the TaW2 (001) surface (space group C2/m, No. 12) (18.2 Å film) was studied in DFT-PBEsol, where its work function Φ equals 3.86 eV.

Ba3Fe2InO9 (space group P-3m1, No. 164) was studied in PBEsol+U, where its DOS near E_F (about ±0.4 eV) equals 0.475 states/eV per atom, its spin polarization around the Fermi energy equals 22.79 % and its max. atomic spin moment m_s equals 3.590 μB.